Calculated properties

crystal; symmetry; functional; remark; bulk over shear modulus; longitudinal sound speed [km/s]; transverse sound speed [km/s]; mean sound speed [km/s]; Debye temperature [K]; minimum lattice thermal conductivity [W/(m K)]
BaOs2P2; I4/mmm; r²SCAN; metallic, and in good metals electrons carry most of the heat; 2.00; 4.28; 2.34; 2.61; 286; 0.67
BaCu2S2; I4/mmm; r²SCAN; -; 2.26; 4.50; 2.37; 2.65; 295; 0.72
Sc5MnIr6; Immm; r²SCAN; metallic, and in good metals electrons carry most of the heat; 2.22; 4.88; 2.59; 2.89; 341; 0.88
AuAs; P42/mmc; r²SCAN; metallic, and in good metals electrons carry most of the heat; 5.95; 3.35; 1.24; 1.41; 145; 0.39
Ca₂IrC₂; P3̄m1; r²SCAN; metallic, and in good metals electrons carry most of the heat; 2.68; 4.85; 2.42; 2.72; 306; 0.77
VOCl₃; Pnma; r²SCAN+rVV10; -; 2.29; 2.50; 1.31; 1.47; 150; 0.34
LiSr₄Si₄N₈F; P4nc; r²SCAN; -; 1.49; 7.74; 4.61; 5.10; 641; 1.7
Ca₂Pd₄GaGe₃; P4̄m2; r²SCAN; metallic, and in good metals electrons carry most of the heat; 3.94; 4.35; 1.90; 2.14; 240; 0.64
Mn12Fe17; I-43m; r²SCAN; metallic, and in good metals electrons carry most of the heat; 1.86; 5.15; 2.88; 3.21; 413; 1.1
Y₂AuSi₃; Fmmm; r²SCAN; metallic, and in good metals electrons carry most of the heat; 1.65; 5.55; 3.21; 3.57; 392; 0.91
BaCuInS₃; Cmcm; r²SCAN; -; 2.23; 4.25; 2.25; 2.51; 266; 0.62
Zr₃Co₂Au₃; P6̄2m; r²SCAN; metallic, and in good metals electrons carry most of the heat; 2.22; 4.48; 2.38; 2.66; 306; 0.77
Au2AgSb; Pmmm; r²SCAN; metallic, and in good metals electrons carry most of the heat; 4.06; 3.21; 1.38; 1.56; 170; 0.44
MgCoNiSn; F-43m; r²SCAN; metallic, and in good metals electrons carry most of the heat; 1.66; 5.34; 3.08; 3.42; 419; 1.1
CaMg₂Al₂N₄; Cm; r²SCAN; -; 1.69; 9.00; 5.17; 5.75; 748; 2.1
Ti₂Co₃In; P3̄m1; r²SCAN; metallic, and in good metals electrons carry most of the heat; 1.75; 5.98; 3.40; 3.78; 471; 1.2
Sr₃In₂Sn₃; Cmcm; r²SCAN; metallic, and in good metals electrons carry most of the heat; 2.31; 3.22; 1.69; 1.89; 177; 0.37
Co2AgSn4; R-3m; r²SCAN; metallic, and in good metals electrons carry most of the heat; 2.24; 4.25; 2.25; 2.51; 277; 0.67
ludwigite-type MgFe₂O₂(BO₃); -; r²SCAN+U; -; 2.24; 8.03; 4.25; 4.75; 662; 2.0
YHf4S8; R-3m; r²SCAN; metallic, and in good metals electrons carry most of the heat; 1.47; 4.49; 2.68; 2.97; 315; 0.70
LiCu2O2; Pnma; r²SCAN; -; 2.11; 5.46; 2.94; 3.29; 454; 1.4
Ba₂TmCu₄O₈; Cmmm; r²SCAN; metallic, and in good metals electrons carry most of the heat; 2.33; 5.21; 2.72; 3.05; 383; 1.1
K2Hg7; P-3m1; r²SCAN; metallic, and in good metals electrons carry most of the heat; 3.67; 1.67; 0.75; 0.84; 81; 0.18
Ca₅Ga₂Sb; I4/mcm; r²SCAN; metallic, and in good metals electrons carry most of the heat; 1.45; 4.55; 2.72; 3.01; 291; 0.59